Simulation summary

N on Si's site next to Se on Si's site in diamond cubic Si (space group Fd-3m) (charge 0, spin 1/2, about C3v symmetry, nucleus: Si with 1 N at 1.83 Å and 3 Si at 2.36 to 2.43 Å, 4.62 Å from the atom with the most spin, mean of 3 alike) was studied in DFT-HSE06 (remark: the cell is far too small for this state; sensitive to the k-mesh), where its net unpaired spin inside the atomic Voronoi polyhedron equals 0.020 electrons, its p-projected spin magnetization within the atom's PAW sphere equals 0.003 electrons and its d contribution to the site's PAW-sphere spin magnetisation equals 0.001 electrons.
Within DD-PBE0 on HSE06 geometries, a complex of a W substitutional on Hf and a H interstitial defect in monoclinic HfO2 (space group P2_1/c) (charge 0, spin 1/2, about C1 symmetry, nucleus: Hf with 7 O at 2.04 to 2.25 Å, 3.31 Å from the atom with the most spin) is found to have a net unpaired spin inside the atomic Voronoi polyhedron of 0.001 electrons.
Within DD-PBE0 on HSE06 geometries, Cr on Ge's site in diamond-cubic Ge (space group Fd-3m) (at the measured lattice, charge -1, spin 3/2, about C3v symmetry, nucleus: Ge with 4 Ge at 2.43 to 2.45 Å, 6.12 Å from the atom with the most spin, mean of 3 alike) (remark: may be spin-contaminated; sensitive to the k-mesh) is found to have a net unpaired spin inside the atomic Voronoi polyhedron of 0.005 electrons.
Within DFT-HSE06, interstitial Mo in 4H-SiC (space group P63mc) (4H polytype, charge +2, spin 1, about Cs symmetry, nucleus: Mo with 6 C at 2.13 to 2.30 Å and 6 Si at 2.20 to 2.57 Å, part of the defect and with the most spin) (remark: the ground state is unsure) is found to have a net unpaired spin inside the atomic Voronoi polyhedron of 1.088 electrons, an atomic s spin population ρs (PAW sphere) of 0.005 electrons, a p-projected spin magnetization within the atom's PAW sphere of 0.001 electrons, a d contribution to the site's PAW-sphere spin magnetisation of 0.966 electrons and a Nf↑ − Nf↓ in the atom's PAW sphere of 0.001 electrons.
Within DD-PBE0 on HSE06 geometries, a F substitutional on O in zircon-type ZrSiO4 (charge 0, spin 1/2, about Cs symmetry, nucleus: Zr with 7 O at 2.06 to 2.28 Å and 1 F at 2.28 Å, 3.91 Å from the atom with the most spin) (remark: this charge is never the stable one) is found to have a net unpaired spin inside the atomic Voronoi polyhedron of 0.025 electrons.
A Ga-on-P antisite defect in zincblende GaP (charge 0, spin 1, about C3v symmetry, nucleus: Ga with 4 P at 2.35 to 2.36 Å, 6.05 Å from the atom with the most spin, mean of 3 alike) was studied in DFT-HSE06 (remark: the ground state is unsure), where its net unpaired spin inside the atomic Voronoi polyhedron equals 0.009 electrons, its atomic s spin population ρs (PAW sphere) equals 0.002 electrons, its p-projected spin magnetization within the atom's PAW sphere equals 0.007 electrons and its d contribution to the site's PAW-sphere spin magnetisation equals 0.002 electrons.
Within DD-PBE0 on HSE06 geometries, a complex of a Ca substitutional on Al and a Zr substitutional on Al in w-AlN (charge -1, spin 1/2, about Cs symmetry, nucleus: Zr with 5 N at 2.07 to 2.73 Å, part of the defect and with the most spin) is found to have a net unpaired spin inside the atomic Voronoi polyhedron of 0.535 electrons.
A complex of a C substitutional on As and a missing As atom in zincblende GaAs (space group F-43m) (charge +1, spin 1/2, about Cs symmetry, nucleus: Ga with 3 As at 2.41 Å, 4.27 Å from the atom with the most spin, mean of 2 alike) was studied in PBEsol on HSE06 geometries (remark: this charge is never the stable one), where its net unpaired spin inside the atomic Voronoi polyhedron equals 0.128 electrons.